Calculated properties

formula  symmetry  system  functional  remark  result  experiment
orthorhombic O5 P1 Rb1 Ti1  Pna21  under an applied pressure of 5 GPa  r2SCAN meta-GGA  doubtful  average electron effective mass 2.17 m₀  -
trigonal Cl6 Mn1 Ni1  P-31m  -  vdW-DF-cx  -  harmonic mean of the directional hole effective masses 1.484 m₀; largest single-site spin moment (m_max) 2.764 μ_B  -
rhombohedral F6 Na1 Rh1  R-3  biaxially strained by -0.5% in the (0001) plane  r2SCAN meta-GGA  -  magnetization M 0.25 μB/atom  -
monoclinic Ca2 O6 Rh1 Zn1  C2/m  under an applied pressure of 2.5 GPa  DFT-LDA  -  N(E) within ~0.2 eV of EF 0.635 states/eV per atom; spin polarisation in the vicinity of the Fermi level -1.86 %; largest single-site spin moment (m_max) 0.735 μ_B  -
Pd2Cd  P63/mmc  -  r2SCAN meta-GGA  -  formation energy from the elements -0.30 eV per atom  -
monoclinic Mg2 Pb2 S7 Zn3  Cm  -  AM05  -  harmonic mean of the directional hole effective masses 1.346 m₀  -
orthorhombic K1 Mn1 Na2 O3  Pnma  -  r2SCAN meta-GGA  -  largest single-site spin moment (m_max) 3.660 μ_B  -
monoclinic C4H3BrN2  P21/c  under an applied pressure of 6 GPa  DFT-LDA  -  theoretical minimum direct energy gap 2.738 eV  -
hcp cadmium  P63/mmc  under an applied pressure of 4.5 GPa  r2SCAN meta-GGA  doubtful  mean carrier speed at the Fermi energy 13.03 10⁵ m/s  -
CdHfF6  Fm-3m  -  mTASK  -  theoretical band gap Eg 9.14 eV  -
orthorhombic carbon disulfide  Pbcn  -  GW (G₀W₀@HSE06)  -  theoretical band gap Eg 6.26 eV  -
α′-CoFe  -  biaxially strained by +4.5% in the (110) plane  DFT-LDA  -  N(E) within ~0.2 eV of EF 0.917 states/eV per atom; mean carrier speed at the Fermi energy 3.258 10⁵ m/s; spin polarisation in the vicinity of the Fermi level -64.98 %; largest single-site spin moment (m_max) 2.656 μ_B; magneto-crystalline anisotropy energy per atom (positive values indicate an easy axis) -0.074 meV atom⁻¹; magnetocrystalline anisotropy energy density (positive for an easy axis) -1.060 MJ/m³  unstrained Fe0.5Co0.5 (alloy): magnetic anisotropy constant = -0.0068 MJ/m³ (293 K, K1; composition in %); unstrained CoFe (Pm-3m): ordered moment = 2.9 μB (for Fe)
orthorhombic Co3 Pt1  Imm2  -  DFT (PBEsol)  -  magnetization M 1.35 μB/atom  -
Cd3PbS3Se  P4/mmm  on the lattice of Cd3HgS3Se  HSE06 hybrid DFT  -  N(E) within ~0.2 eV of EF 0.082 states/eV per atom  -
Ga4Al3InAs6P2  Cm  -  HSE06 hybrid DFT  -  cell volume per atom 22.8 Å³ per atom  -
monoclinic C6 Cl2 N4 S2  P21/c  under an applied pressure of 6 GPa  DD-RSH-CAM  -  theoretical minimum direct energy gap 2.430 eV  -
tetragonal Co2 O5 Sr2  P4/mmm  -  r2SCAN meta-GGA  -  formation energy from the elements -2.04 eV per atom  -
MnOs3Al2  Cmmm  at 8 GPa  DFT (PBEsol)  -  cell volume per atom 12.8 Å³ per atom  -
rhombohedral Ba1 Bi2 Hf1 O6  R3  -  DFT (PBEsol)  -  median energy of optical transitions 5.886 eV  -
FeB-type titanium monosilicide  -  -  r2SCAN meta-GGA  -  cell volume per atom 14.7 Å³ per atom  -
trigonal barium zincate  P3121  biaxially strained by -1.6% in the (10-10) plane  DSH  -  theoretical band gap Eg 5.23 eV  -
hexagonal Al5 Fe1 Y3  P-62m  -  SOGGA  not the ground state  magnetization M 0.15 μB/atom  -
tetragonal Mg4 O12 Ti1 Zr3  P4/mmm  under an applied pressure of 2 GPa  r2SCAN meta-GGA  -  harmonic mean of the directional hole effective masses 1.631 m₀  -
tetragonal Ba4 Li1 Nb2 O12 Ta1  I4/mmm  lattice parameters set to LiSr4TaNb2O12 values  r2SCAN meta-GGA  -  theoretical band gap Eg 2.86 eV  -
tetragonal B2 Ca1 S4  I4/m  -  HSE06 hybrid DFT  -  unit-cell edge length a 7.170 angstrom; c-axis lattice parameter 5.148 angstrom; mass per unit volume 2.384 g/cm3; mean nearest-neighbor separation 2.055 angstrom  -
SnReS4  P2/m  on the lattice of SnReSe4  optB88-vdW  -  magnetization M 0.15 μB/atom  -
rhombohedral ordered Sn0.5Si0.125Ge0.375  R3m  [0001] axis strained uniaxially by -1.5%  HLE17  -  N(E) within ~0.2 eV of EF 0.086 states/eV per atom  -
triclinic C14H16N2O6  P-1  -  HSE06+D3(BJ)  -  theoretical minimum direct energy gap 2.691 eV  -
WInO4  P-3m1  -3% biaxial strain in the (10-10) plane  PET-OMat-S (machine-learned potential)  -  cell volume per atom 18.6 Å³ per atom  -
tetragonal Al2 Fe1 Ni1  P4/mmm  -  DFT (PBEsol)  -  stiffness matrix element C13 124.2 GPa; stiffness matrix element C33 303.9 GPa; stiffness matrix element C44 134.9 GPa; VRH Poisson's ratio 0.251; polycrystalline longitudinal sound velocity 7.391 km s⁻¹; S-wave velocity of the polycrystalline material 4.264 km s⁻¹  -
triclinic Cd2 Mg3 S4 Se2 Zn1  P1  -  GW (G₀W₀@r2SCAN)  -  theoretical band gap Eg 3.68 eV  -
orthorhombic Fe1 Mn1 Ni3  Cmcm  -  MEAM (force field)  doubtful: it relaxed to a cell whose proportions differ from the given one's by over 8%  cell volume per atom 11.5 Å³ per atom  -